Calculated properties

Calculations on amorphous Hf0.61La0.31Zr0.08O1.845 with r2SCAN+rVV10 (remark: a learned potential made the glass) yield a harmonic phonon specific heat at 500 K of 0.341 J g⁻¹ K⁻¹ and a harmonic phonon specific heat at 600 K of 0.351 J g⁻¹ K⁻¹. With r2SCAN+rVV10, we obtain for an amorphous solid of 26.0% H, 37.7% N, 36.4% Si by atoms, at 2.3 g/cm³ (remark: a learned potential made the glass) a harmonic phonon specific heat at 100 K of 0.206 J g⁻¹ K⁻¹, a harmonic phonon specific heat at 150 K of 0.367 J g⁻¹ K⁻¹, a harmonic phonon specific heat at 200 K of 0.521 J g⁻¹ K⁻¹, a harmonic phonon specific heat at 250 K of 0.664 J g⁻¹ K⁻¹, a harmonic phonon specific heat at room temperature of 0.789 J g⁻¹ K⁻¹ and a harmonic phonon specific heat at 400 K of 0.982 J g⁻¹ K⁻¹. With r2SCAN+rVV10, we obtain for amorphous titanium lanthanum niobium oxide (La/(Ti+La+Nb) = 0.13, Nb/(Ti+La+Nb) = 0.08) (remark: a learned potential made the glass) a harmonic phonon specific heat at 500 K of 0.692 J g⁻¹ K⁻¹ and a harmonic phonon specific heat at 600 K of 0.717 J g⁻¹ K⁻¹. Calculations on amorphous Si0.51Ti0.25La0.18Zr0.06O1.91 with r2SCAN+rVV10 (remark: a learned potential made the glass) yield a harmonic phonon specific heat at 100 K of 0.219 J g⁻¹ K⁻¹, a harmonic phonon specific heat at 150 K of 0.334 J g⁻¹ K⁻¹, a harmonic phonon specific heat at 200 K of 0.426 J g⁻¹ K⁻¹, a harmonic phonon specific heat at 250 K of 0.499 J g⁻¹ K⁻¹, a harmonic phonon specific heat at room temperature of 0.558 J g⁻¹ K⁻¹ and a harmonic phonon specific heat at 400 K of 0.641 J g⁻¹ K⁻¹. With r2SCAN+rVV10, we obtain for amorphous Hf0.58Mg0.42O1.58 (remark: a learned potential made the glass) a harmonic phonon specific heat at 100 K of 0.136 J g⁻¹ K⁻¹, a harmonic phonon specific heat at 150 K of 0.211 J g⁻¹ K⁻¹, a harmonic phonon specific heat at 200 K of 0.271 J g⁻¹ K⁻¹, a harmonic phonon specific heat at 250 K of 0.316 J g⁻¹ K⁻¹, a harmonic phonon specific heat at room temperature of 0.349 J g⁻¹ K⁻¹ and a harmonic phonon specific heat at 400 K of 0.390 J g⁻¹ K⁻¹. Calculations on amorphous Sn0.65Ga0.35O1.825 with r2SCAN+rVV10 (remark: a learned potential made the glass) yield a harmonic phonon specific heat at 500 K of 0.478 J g⁻¹ K⁻¹ and a harmonic phonon specific heat at 600 K of 0.495 J g⁻¹ K⁻¹. Calculations on amorphous Ga0.17As0.48Se0.35 with r2SCAN+rVV10 (remark: a learned potential made the glass; the alloy has partly unmixed) yield a harmonic phonon specific heat at 100 K of 0.222 J g⁻¹ K⁻¹, a harmonic phonon specific heat at 150 K of 0.270 J g⁻¹ K⁻¹, a harmonic phonon specific heat at 200 K of 0.293 J g⁻¹ K⁻¹, a harmonic phonon specific heat at 250 K of 0.306 J g⁻¹ K⁻¹, a harmonic phonon specific heat at room temperature of 0.313 J g⁻¹ K⁻¹ and a harmonic phonon specific heat at 400 K of 0.320 J g⁻¹ K⁻¹. With r2SCAN+rVV10, we obtain for amorphous Si–N–H (57 at.% Si, 17 at.% N and 26 at.% H, mass density 2.243 g cm⁻³) (remark: a learned potential made the glass) a harmonic phonon specific heat at 500 K of 1.03 J g⁻¹ K⁻¹ and a harmonic phonon specific heat at 600 K of 1.09 J g⁻¹ K⁻¹. Calculations on amorphous C44Si36H20 at 2.317 g/cm³ with r2SCAN+rVV10 (remark: a learned potential made the glass) yield a harmonic phonon specific heat at 100 K of 0.173 J g⁻¹ K⁻¹, a harmonic phonon specific heat at 150 K of 0.350 J g⁻¹ K⁻¹, a harmonic phonon specific heat at 200 K of 0.526 J g⁻¹ K⁻¹, a harmonic phonon specific heat at 250 K of 0.684 J g⁻¹ K⁻¹, a harmonic phonon specific heat at room temperature of 0.820 J g⁻¹ K⁻¹ and a harmonic phonon specific heat at 400 K of 1.02 J g⁻¹ K⁻¹. With r2SCAN+rVV10, we obtain for amorphous Si59P25Al16 oxide (remark: a learned potential made the glass) a harmonic phonon specific heat at 500 K of 0.966 J g⁻¹ K⁻¹ and a harmonic phonon specific heat at 600 K of 1.03 J g⁻¹ K⁻¹. With r2SCAN+rVV10, we obtain for amorphous Si0.7Ge0.2Sr0.1O1.9 (remark: a learned potential made the glass) a harmonic phonon specific heat at 500 K of 0.793 J g⁻¹ K⁻¹ and a harmonic phonon specific heat at 600 K of 0.840 J g⁻¹ K⁻¹. With r2SCAN+rVV10, we obtain for amorphous C–H (66.7 at.% C and 33.3 at.% H, mass density 1.8 g cm⁻³) (remark: a learned potential made the glass) a harmonic phonon specific heat at 500 K of 1.58 J g⁻¹ K⁻¹ and a harmonic phonon specific heat at 600 K of 1.81 J g⁻¹ K⁻¹. With r2SCAN+rVV10, we obtain for amorphous Al79Y21 oxide (remark: a learned potential made the glass) a harmonic phonon specific heat at 100 K of 0.213 J g⁻¹ K⁻¹, a harmonic phonon specific heat at 150 K of 0.357 J g⁻¹ K⁻¹, a harmonic phonon specific heat at 200 K of 0.480 J g⁻¹ K⁻¹, a harmonic phonon specific heat at 250 K of 0.580 J g⁻¹ K⁻¹, a harmonic phonon specific heat at room temperature of 0.658 J g⁻¹ K⁻¹ and a harmonic phonon specific heat at 400 K of 0.764 J g⁻¹ K⁻¹. With r2SCAN+rVV10, we obtain for amorphous Ge0.12As0.23Sb0.25Se0.4 (remark: a learned potential made the glass) a harmonic phonon specific heat at 100 K of 0.204 J g⁻¹ K⁻¹, a harmonic phonon specific heat at 150 K of 0.240 J g⁻¹ K⁻¹, a harmonic phonon specific heat at 200 K of 0.257 J g⁻¹ K⁻¹, a harmonic phonon specific heat at 250 K of 0.266 J g⁻¹ K⁻¹, a harmonic phonon specific heat at room temperature of 0.271 J g⁻¹ K⁻¹ and a harmonic phonon specific heat at 400 K of 0.276 J g⁻¹ K⁻¹. With r2SCAN+rVV10, we obtain for amorphous Si79Sr16Mg5 oxynitride with 54% N (remark: a learned potential made the glass) a harmonic phonon specific heat at 500 K of 0.821 J g⁻¹ K⁻¹ and a harmonic phonon specific heat at 600 K of 0.873 J g⁻¹ K⁻¹. With r²SCAN, we obtain for amorphous Ni0.8Si0.02B0.18 (remark: a learned potential made the glass) a harmonic phonon specific heat at 100 K of 0.231 J g⁻¹ K⁻¹, a harmonic phonon specific heat at 150 K of 0.324 J g⁻¹ K⁻¹, a harmonic phonon specific heat at 200 K of 0.379 J g⁻¹ K⁻¹, a harmonic phonon specific heat at 250 K of 0.414 J g⁻¹ K⁻¹, a harmonic phonon specific heat at room temperature of 0.437 J g⁻¹ K⁻¹ and a harmonic phonon specific heat at 400 K of 0.463 J g⁻¹ K⁻¹. Calculations on amorphous Hf0.9La0.05Ta0.05O2 with r2SCAN+rVV10 (remark: a learned potential made the glass) yield a harmonic phonon specific heat at 500 K of 0.321 J g⁻¹ K⁻¹ and a harmonic phonon specific heat at 600 K of 0.331 J g⁻¹ K⁻¹. With r2SCAN+rVV10, we obtain for amorphous Sr0.37Al0.33Si0.3O1.465 (remark: a learned potential made the glass) a harmonic phonon specific heat at 100 K of 0.248 J g⁻¹ K⁻¹, a harmonic phonon specific heat at 150 K of 0.361 J g⁻¹ K⁻¹, a harmonic phonon specific heat at 200 K of 0.449 J g⁻¹ K⁻¹, a harmonic phonon specific heat at 250 K of 0.520 J g⁻¹ K⁻¹, a harmonic phonon specific heat at room temperature of 0.577 J g⁻¹ K⁻¹ and a harmonic phonon specific heat at 400 K of 0.658 J g⁻¹ K⁻¹. Calculations on amorphous HfSiOxNy (Hf:Si = 52:48, O:N = 50:50) with r2SCAN+rVV10 (remark: a learned potential made the glass) yield a harmonic phonon specific heat at 500 K of 0.415 J g⁻¹ K⁻¹ and a harmonic phonon specific heat at 600 K of 0.436 J g⁻¹ K⁻¹. Calculations on a-InSiSnOx (In:Si:Sn = 51:26:23) with r2SCAN+rVV10 (remark: a learned potential made the glass) yield a harmonic phonon specific heat at 500 K of 0.492 J g⁻¹ K⁻¹ and a harmonic phonon specific heat at 600 K of 0.511 J g⁻¹ K⁻¹. Calculations on amorphous Fe0.56Co0.27B0.17 with r²SCAN (remark: a learned potential made the glass) yield a harmonic phonon specific heat at 500 K of 0.482 J g⁻¹ K⁻¹ and a harmonic phonon specific heat at 600 K of 0.490 J g⁻¹ K⁻¹. Calculations on amorphous B–N–H (48 at.% B, 44 at.% N and 8 at.% H, mass density 2.924 g cm⁻³) with r2SCAN+rVV10 (remark: a learned potential made the glass) yield a harmonic phonon specific heat at 100 K of 0.0967 J g⁻¹ K⁻¹, a harmonic phonon specific heat at 150 K of 0.248 J g⁻¹ K⁻¹, a harmonic phonon specific heat at 200 K of 0.435 J g⁻¹ K⁻¹, a harmonic phonon specific heat at 250 K of 0.629 J g⁻¹ K⁻¹, a harmonic phonon specific heat at room temperature of 0.816 J g⁻¹ K⁻¹ and a harmonic phonon specific heat at 400 K of 1.13 J g⁻¹ K⁻¹. Calculations on amorphous Co73B22Zr5 with r²SCAN (remark: a learned potential made the glass) yield a harmonic phonon specific heat at 500 K of 0.469 J g⁻¹ K⁻¹ and a harmonic phonon specific heat at 600 K of 0.478 J g⁻¹ K⁻¹. Calculations on amorphous Zn53Sn39Ga8 oxide with r2SCAN+rVV10 (remark: a learned potential made the glass) yield a harmonic phonon specific heat at 100 K of 0.192 J g⁻¹ K⁻¹, a harmonic phonon specific heat at 150 K of 0.279 J g⁻¹ K⁻¹, a harmonic phonon specific heat at 200 K of 0.346 J g⁻¹ K⁻¹, a harmonic phonon specific heat at 250 K of 0.395 J g⁻¹ K⁻¹, a harmonic phonon specific heat at room temperature of 0.431 J g⁻¹ K⁻¹ and a harmonic phonon specific heat at 400 K of 0.476 J g⁻¹ K⁻¹. With r2SCAN+rVV10, we obtain for amorphous Si0.52Sr0.35Al0.13O1.585 (remark: a learned potential made the glass) a harmonic phonon specific heat at 100 K of 0.250 J g⁻¹ K⁻¹, a harmonic phonon specific heat at 150 K of 0.362 J g⁻¹ K⁻¹, a harmonic phonon specific heat at 200 K of 0.451 J g⁻¹ K⁻¹, a harmonic phonon specific heat at 250 K of 0.523 J g⁻¹ K⁻¹, a harmonic phonon specific heat at room temperature of 0.581 J g⁻¹ K⁻¹ and a harmonic phonon specific heat at 400 K of 0.666 J g⁻¹ K⁻¹. With r2SCAN+rVV10, we obtain for amorphous Hf0.76Al0.24O1.88 (remark: a learned potential made the glass) a harmonic phonon specific heat at 500 K of 0.366 J g⁻¹ K⁻¹ and a harmonic phonon specific heat at 600 K of 0.380 J g⁻¹ K⁻¹. With r2SCAN+rVV10, we obtain for amorphous BaO–Bi2O3–SiO2 (28.7 mol% BaO, 27.9 mol% Bi2O3, 43.3 mol% SiO2) (remark: a learned potential made the glass) a harmonic phonon specific heat at 500 K of 0.359 J g⁻¹ K⁻¹ and a harmonic phonon specific heat at 600 K of 0.372 J g⁻¹ K⁻¹. Calculations on amorphous Ti0.78Zr0.22O2 with r2SCAN+rVV10 (remark: a learned potential made the glass) yield a harmonic phonon specific heat at 100 K of 0.219 J g⁻¹ K⁻¹, a harmonic phonon specific heat at 150 K of 0.358 J g⁻¹ K⁻¹, a harmonic phonon specific heat at 200 K of 0.468 J g⁻¹ K⁻¹, a harmonic phonon specific heat at 250 K of 0.552 J g⁻¹ K⁻¹, a harmonic phonon specific heat at room temperature of 0.613 J g⁻¹ K⁻¹ and a harmonic phonon specific heat at 400 K of 0.692 J g⁻¹ K⁻¹. Calculations on amorphous Ge0.28As0.31Te0.16Se0.25 with r2SCAN+rVV10 (remark: a learned potential made the glass) yield a harmonic phonon specific heat at 100 K of 0.207 J g⁻¹ K⁻¹, a harmonic phonon specific heat at 150 K of 0.247 J g⁻¹ K⁻¹, a harmonic phonon specific heat at 200 K of 0.267 J g⁻¹ K⁻¹, a harmonic phonon specific heat at 250 K of 0.277 J g⁻¹ K⁻¹, a harmonic phonon specific heat at room temperature of 0.283 J g⁻¹ K⁻¹ and a harmonic phonon specific heat at 400 K of 0.289 J g⁻¹ K⁻¹. Calculations on amorphous Co0.7Fe0.12B0.18 with r²SCAN (remark: a learned potential made the glass) yield a harmonic phonon specific heat at 100 K of 0.230 J g⁻¹ K⁻¹, a harmonic phonon specific heat at 150 K of 0.323 J g⁻¹ K⁻¹, a harmonic phonon specific heat at 200 K of 0.379 J g⁻¹ K⁻¹, a harmonic phonon specific heat at 250 K of 0.413 J g⁻¹ K⁻¹, a harmonic phonon specific heat at room temperature of 0.435 J g⁻¹ K⁻¹ and a harmonic phonon specific heat at 400 K of 0.460 J g⁻¹ K⁻¹. With r²SCAN, we obtain for amorphous W0.64Ni0.36 (remark: a learned potential made the glass; some cells are partly ordered) a harmonic phonon specific heat at 100 K of 0.118 J g⁻¹ K⁻¹, a harmonic phonon specific heat at 150 K of 0.146 J g⁻¹ K⁻¹, a harmonic phonon specific heat at 200 K of 0.159 J g⁻¹ K⁻¹, a harmonic phonon specific heat at 250 K of 0.166 J g⁻¹ K⁻¹, a harmonic phonon specific heat at room temperature of 0.170 J g⁻¹ K⁻¹ and a harmonic phonon specific heat at 400 K of 0.174 J g⁻¹ K⁻¹. With r2SCAN+rVV10, we obtain for amorphous Ge0.3As0.05Se0.65 (remark: a learned potential made the glass) a harmonic phonon specific heat at 500 K of 0.317 J g⁻¹ K⁻¹ and a harmonic phonon specific heat at 600 K of 0.319 J g⁻¹ K⁻¹.